Computed values

Crystal; Case; Method; Remark; Result
non-crystalline Al2O3 with 7.2 surface OH groups per square nanometer; "reaction O-H* + Mo(PhEt)2 → O-Mo(PhEt)(PhEt·H)* (Mo(PhEt)2 = bis(ethylbenzene)molybdenum) at a full inhibitor layer of acetylacetone (enol) (bound by Hacac + OH* → C5H7O2* + H2O; 3.6 per nm²), cell footprint 1.11 nm²"; optB88-vdW//r2SCAN+rVV10; "not checked against measurements; a higher saddle may lie on the way; crowded by its periodic images; one patch of a glass that a learned potential made; the slab has a lower form"; activation barrier (from the adsorbed state) 4.74 eV
Si(100)-(2×1) fully terminated by H–Si–Si–NH2 dimers, all oriented the same way along the row; reaction N-H* + GaMe3 → N-GaMe2* + CH4 (first ligand exchange), calculated in a cell of 1.18 square nanometers; RPBE//r2SCAN+rVV10; r2SCAN+rVV10 missed its lab check on barriers; "activation barrier (from the adsorbed state) 1.10 eV; transition-state energy (relative to the separated reactants) 1.16 eV; reverse barrier (from the adsorbed products) 1.90 eV; overall barrier (largest rise from any state to a later one, desorption included) 1.16 eV"
methyl-terminated amorphous SiO2 with residual OH (2.8 Si-CH3 and 1.4 OH per nm²), a model of SiOCH; "reaction C4H12NSi* + NH3 → C4H14N2Si + H* at a full inhibitor layer of bis(dimethylamino)dimethylsilane (bound by SiMe2(NMe2)2 + H* → SiC4H12N* + C2H7N; 0.7 per nm²), cell footprint 1.45 nm²"; HSE06-D3(BJ)//r2SCAN+rVV10; "r2SCAN+rVV10 missed its lab check on layers' densities and losses; one patch of a glass that a learned potential made; the slab may have a lower form"; "activation barrier (from the adsorbed state) 1.52 eV; transition-state energy (relative to the separated reactants) 1.16 eV; reaction energy (from the separated reactants to the adsorbed products) 0.21 eV; reaction energy (from the separated reactants to the separated products) 1.24 eV; desorption energy of the gaseous product 1.03 eV"
(2×1) phase of H-covered Ge(001); "reaction GaCl3(g) + H* → GaCl2* + HCl(g) (exchange with a surface group; the two bonds swap partners) at a surface Ge atom, cell cross-section 2.56 nm² parallel to the surface"; ωB97M-V//r2SCAN+rVV10; "not checked against measurements; a lower path may exist"; "activation barrier (from the adsorbed state) 1.43 eV; transition-state energy (relative to the separated reactants) 0.61 eV; reverse barrier (from the adsorbed products) 1.00 eV; overall barrier (largest rise from any state to a later one, desorption included) 1.43 eV"
Si0.5Ge0.5(100) with each Si–Ge dimer capped by OH at Si and H at Ge, alternating sides along the row; etch step (*Ge)2(*GeH)Si(OH) + HCl(g) → (*Ge)2(*GeH)SiCl + H2O(g) (HCl replacing OH), Si site with initial bond lengths Si-O 1.66 Å and Si-Ge 2.39, 2.39, 2.46 Å, breaking the 1.66 Å bond, 1.22 nm² cell; r2SCAN+rVV10; "this method missed its lab check on barriers; one random arrangement of the alloy"; "activation barrier (from the adsorbed state) 0.78 eV; transition-state energy (relative to the separated reactants) 0.32 eV; reverse barrier (from the adsorbed products) 0.97 eV"
monoclinic ZrO2(-111) ALD starting surface with 4.5 bridging hydroxyls (OH) per nm²; "reaction O-H* + O-Zr(C5H5)(NMe2)2* → (O)2Zr(C5H5)(NMe2)* + HNMe2 (later ligand exchange; following O-H* + ZrCp(NMe2)3 → O-Zr(C5H5)(NMe2)2* + HNMe2; the grafted Zr is bonded to two O of the surface), cell cross-section 1.33 nm² parallel to the surface"; HSE06-D3(BJ)//r2SCAN+rVV10; "r2SCAN+rVV10 missed its lab check on barriers; a higher saddle may lie on the way; may be largely strain"; "activation barrier 0.76 eV; reverse barrier (from the adsorbed products) 0.65 eV"
TiN(100) (clean surface); reaction butanal → C4H7O* + H* (by C-H scission, on the surface's metal atoms), cell footprint 1.16 nm²; RPBE//r2SCAN+rVV10; r2SCAN+rVV10 missed its lab check on barriers; "activation barrier (from the adsorbed state) 1.15 eV; transition-state energy (relative to the separated reactants) 1.00 eV"
clean (111) surface of Pt; "reaction MoO2Cl* → MoO2* + Cl* (further dissociation; following MoO2Cl2 → MoO2Cl* + Cl*; the grafted Mo is bonded to three Pt of the surface), cell cross-section 1.07 nm² parallel to the surface"; r2SCAN+rVV10; "not checked against measurements; its electronic state is in doubt"; "activation barrier 0.69 eV; reverse barrier 0.15 eV"